Simulation summary

We ran r2SCAN+rVV10 on HfO2:Sc,Ta (3.12 and 3.12 cat%, respectively) in the monoclinic P21/c phase (fully relaxed, single Hf30ScTaO64 SQS) and found that its effective coordination number (ECN) of O is 3.4 and its average first-shell bond length of O is 2.123 Å.
When CH3CH(CH3)OH* dissociation to CH3CH(CH3)O* + H* on F/Ir(111) with 11.6 F atoms/nm² (surface cell area 1.03 nm²) is calculated with r2SCAN+rVV10//rev-vdW-DF2 (remark: the same calculation in rev-vdW-DF2 missed its lab check on clean surfaces' barriers), the transition-state energy relative to the adsorbed reactant is 1.52 eV and the transition-state destabilisation relative to the clean surface, both energies referenced to the gas (positive = less stable) is -0.86 eV.
When the model's 12 O atoms bonded to two Hf and one Ti in the monoclinic HfO2(001) in a stack of monoclinic HfO2(001) between Ti3AlC(001) electrodes is calculated with PBEsol on r2SCAN geometries (remark: atoms' shifts narrowly missed their lab check; one small model of the interface; the stack's own moments are left out; the shift's zero is unsure by a few tenths of an eV), the site-averaged O 1s core-level binding-energy shift (initial-state approximation, referenced to the mean for monoclinic HfO2(001) sites 3 to 5.5 Å from the metal) is -0.18 eV, the lowest value of the initial-state contribution to the O 1s binding energy shift, measured from the mean line in monoclinic HfO2(001) at a distance of 3 to 5.5 Å from the metal is -0.40 eV and the initial-state shift of the oxygen 1s binding energy (highest value, relative to the mean in monoclinic HfO2(001) at 3–5.5 Å from the metal) is 0.13 eV.
We ran rev-vdW-DF2//r2SCAN+rVV10 on H2 adsorbed on a full inhibitor layer of (dimethylamino)trimethylsilane (bound by SiMe3(NMe2) + H* → SiC3H9* + C2H7N; 3.4 per nm²) on OH-terminated amorphous TiO2 (4.1 OH nm⁻²) (1.46 nm² supercell) (remark: r2SCAN+rVV10 missed its lab check on layers' densities and losses; one patch of a glass that a learned potential made) and found that its molecular adsorption energy (negative if bound) is -0.09 eV.
We ran PBEsol on yttrium-doped Hf0.5Zr0.5O2 in the polar Pca2_1 phase, Y on 6.25% of cation sites with compensating V_O on 1.56% of O sites (biaxially strained (+1%) (001) film, single Hf15Zr15Y2O63 SQS, coherent polarization reversal by exchange of the polar and nonpolar spacer layers) (remark: the same calculation in r2SCAN+rVV10 missed its lab check; real films switch at far lower fields) and found that its intrinsic coercive field from the maximum slope of the switching path, forward is 17.1 MV/cm and its backward-switching intrinsic E_c, from the steepest gradient of the energy–polarization path is 22.3 MV/cm.
When an O atom (neighbours Ga at 2.05 Å (which has 6 O), Zn at 2.05 Å (5 O), Ga at 2.09 Å (4 O), In at 2.15 Å (5 O); 2.85 Å from the defect) at an O vacancy (charge 0; the missing O was bonded to 2 Ga and 1 Zn; nearest metals Ga at 1.6 Å, Zn at 1.6 Å, Ga at 1.7 Å, Zn at 3.1 Å and In at 3.3 Å) in non-crystalline InGaZnO4 is calculated with r2SCAN ΔSCF (remark: not checked against measurements; a learned potential made the glass), the O 1s binding energy relative to the average for oxygen in the defect-free film is -0.21 eV.
We ran r2SCAN + T-matrix on interstitial Cu in 4H-carborundum (4H polytype, charge state +1) (remark: not checked against measurements; the defect's scattering is probably a little low; a weak resonance can come from the cell's size) and found that its resonance frequency for phonon scattering is 4.8 THz.
When the nitrogen–silver neutral-atom pair in isolation (lowest electronic state found, relative to the separated-atom limit) is calculated with scalar-relativistic r2SCAN (remark: not checked against measurements), the V(r = 1 Å) is 43.71 eV, the V(r = 1.1 Å) is 26.55 eV, the V(r = 1.2 Å) is 15.80 eV, the V(r = 1.3 Å) is 9.016 eV, the V(r = 1.4 Å) is 4.743 eV and the V(r = 1.5 Å) is 2.084 eV.
We ran r2SCAN+rVV10 on the reaction Si-O + H2O → Si-OH + H-O of one molecule with one Si-O bond in OSG network (SiCOH) of composition Si27C18O45H54 with 1.5 silicon atoms per CH3 group (scissile bond 1.64 Å, one site picked for low product energy, Si reaction center bound to 3 O and 1 C, departing O bound to 2 Si at 140° from the scissile bond) (remark: the glass is a bond-switching model) and found that its ΔE_ZPE (free gas + empty glass → pre-reactive complex) is 0.07 eV, its zero-point correction to E_TS, with the free gas and the empty glass as reference is -0.01 eV and its ΔE_ZPE for the reaction (starting from the free gas and the empty glass) is 0.10 eV.
We ran r2SCAN+rVV10 on m-ZrO2 (P21/c) with Ge on 6.25% of cation sites, arranged so the dopants fill neighbouring cation planes in turn, the planes normal to the polar phase's b axis (variable-cell relaxation to zero stress, Zr30Ge2O64 supercell) and found that its effective coordination number (ECN) of Ge is 5.0, its average first-shell bond length of Ge is 1.883 Å, its effective coordination number (ECN) of Zr is 6.5, its average first-shell bond length of Zr is 2.131 Å, its effective coordination number (ECN) of O is 3.2 and its average first-shell bond length of O is 2.113 Å.
We ran transition-state theory on HSE06-D3(BJ)//r2SCAN+rVV10 on the reaction O-H* + Ru(EtCp)2 → O-Ru(EtCp)* + EtCpH (Ru(EtCp)2 = bis(ethylcyclopentadienyl)ruthenium) at a full inhibitor layer of butyl(dimethylamino)dimethylsilane (bound by SiMe2(nBu)(NMe2) + H* → SiC6H15* + C2H7N; 2.1 per nm²) on OH-terminated amorphous SiO2 (4.1 OH nm⁻²) (1.45 nm² slab cell, gas phase at 10 Pa) (remark: not checked against measurements; one patch of a glass that a learned potential made; the separated products may be too high; the slab has a lower form; with estimated vibrations) and found that its Arrhenius desorption energy E_des of the gaseous product, T = 250 °C is 0.64 eV and its common logarithm of k_des in s⁻¹ for the volatile product at 250 °C is 11.6.
We ran transition-state theory on rev-vdW-DF2//r2SCAN+rVV10 on benzaldehyde adsorbed on bare Mo(110) (1.12 nm² cell, gas at 10 Pa) (remark: this method missed its lab check on desorption) and found that its base-10 logarithm of the equilibrium fractional coverage of the intact adsorbate at 250 °C, without reactions is 0.0.
When erbium-doped HfO2 in the polar Pca2_1 phase, Er on 6.25% of cation sites with compensating V_O on 1.56% of O sites (cell and ions relaxed to zero stress, single Hf30Er2O63 SQS cell, single-domain state, 1 along the long axis, 3 along P measured from the fluorite phase) is calculated with HSE06 (remark: not checked against measurements), the piezoelectric strain coefficient d33 is -1.6 pm/V, the piezoelectric strain coefficient d31 is -3.4 pm/V, the piezoelectric strain coefficient d32 is -1.6 pm/V, the piezoelectric strain coefficient d15 is -3.3 pm/V, the piezoelectric strain coefficient d24 is 5.6 pm/V and the piezoelectric strain coefficient d33,f of a laterally clamped film, along c is -2.98 pm/V.
We ran r²SCAN on vanadium substituting for Zr in t-zirconium(IV) oxide and found that its on-site magnetic moment of V in the -2 charge state, integrated over the PAW sphere is 2.58 μ_B.
We ran PBEsol (partly with r2SCAN force constants) + T-matrix and Boltzmann transport on Nb substituting for Hf in monoclinic hafnium(IV) oxide [P21/c] (charge state +1, free-carrier scattering neglected, defect concentration 1 × 10²⁰ cm⁻³, directionally averaged) (remark: the same calculation in r2SCAN missed its lab check on dopants that give free carriers; the defect's scattering is probably a little low; the host's anharmonic force constants fit less well than usual) and found that its reduction in lattice thermal conductivity at 300 K is 4.7 % and its additional thermal resistivity at 300 K is 3.8 m K/kW.
We ran r2SCAN ΔSCF on r2SCAN+rVV10 geometries on an O atom (in C10H14IrO4; bonded to C and Ir; O-C 1.29 Å, O-Ir 2.05 Å) of the adsorbed product of the step O-H* + Ir(acac)3 → O-Ir(acac)2* + Hacac on hydroxylated α-Al2O3(0001) termination with 15.3 μ-OH/nm² (surface coverage 0.73 nm⁻²) (remark: not checked against measurements; the product may have lower forms) and found that its core-level O 1s binding-energy shift (relative to O bonded to C and Ir in gaseous Ir(acac)3) is -1.13 eV, its initial-state part of the O 1s shift (relative to O bonded to C and Ir in gaseous Ir(acac)3) is -0.47 eV and its final-state (screening) part of the O 1s shift (relative to O bonded to C and Ir in gaseous Ir(acac)3) is -0.66 eV.
We ran B3LYP-D4/C-PCM with no outer waters on [Pb(NH3)2(H2O)2]²⁺ dissolved in water (distorted seesaw, singlet) and found that its largest harmonic wavenumber is 3829 cm⁻¹.
When a surface N atom (bonded to 2 Si, and to Hf of the adsorbate; 0.4 Å below the adsorbate-free surface's top heavy atom; one of 3 alike) beside the adsorbed product of the step HfCl4 → HfCl3* + Cl* on bare β-Si3N4(0001) (coverage 0.67 per nm²) is calculated with HSE06 ΔSCF on r2SCAN+rVV10 geometries (remark: its lab check passed, but had no case like this; the surface is metastable, as it has a lower form; the product may have lower forms), the E_B(N 1s) (adsorbate-free surface E_vac = 0, calibrated to one experimental line) is 402.81 eV and the XPS chemical shift of N 1s from the substrate component is 0.15 eV.
We ran transition-state theory on r2SCAN+rVV10 on (diisopropylamino)silane adsorbed on a full inhibitor layer of (dimethylamino)trimethylsilane (bound by SiMe3(NMe2) → SiC5H14N* + ½ H2; 1.9 per nm²) on bare Ru(0001) slab (1.57 nm² slab cell, gas phase at 10 Pa) (remark: not checked against measurements; with estimated vibrations) and found that its base-10 logarithm of the equilibrium fractional coverage of the intact adsorbate at 250 °C, without reactions is -9.2.
When S on O's site in HfSiO4 [I41/amd] is calculated with r2SCAN with HSE06 band edges (remark: a charge may not be stable; the host's gap may be too narrow), the (2+/+) CTL above the VBM is 1.66 eV and the (2+/+) CTL below the CBM is 5.59 eV.
We ran ωB97M-V//ωB97X-D3(BJ) on gaseous IrO4 (name: iridium tetroxide) (remark: not checked against measurements; unsure, as CCSD(T) disagrees; the double hybrid and the other functionals disagree) and found that its vertical ionisation energy (VIE) is 10.61 eV.
We ran r2SCAN + SOC on YPb3 [Pm-3m] (r2SCAN structure) and found that its ρ₀λ product (constant mean free path approximation) is 13.3 ×10⁻¹⁶ Ω m².
When the gas-phase dissociative electron attachment e⁻ + Sn(OMe) → Sn + OCH3⁻ is calculated with CCSD(T)//ωB97X-D3(BJ) (remark: not checked against measurements; an atom's spin-orbit lowering may be too small), the 0 K thermochemical threshold energy is 1.64 eV.
When Al3Zr4 [P6/mmm] (at stoichiometry) is calculated with PBEsol + transition-state theory with r2SCAN vibrations (remark: the same calculation in r2SCAN missed its lab check on diffusion in compounds; leaves out a mechanism that could be faster; a lower path may exist), the E_a of Al net-transport diffusivity (not tracer) at 300 °C, ∥ c is 5.07 eV, the log₁₀ of the c-axis Al diffusivity for net mass transport (not the tracer diffusivity) in cm²/s at 100 °C is -66.5, the log₁₀ of the c-axis Al diffusivity for net mass transport (not the tracer diffusivity) in cm²/s at 300 °C is -42.7 and the log₁₀ of the c-axis Al diffusivity for net mass transport (not the tracer diffusivity) in cm²/s at 400 °C is -36.0.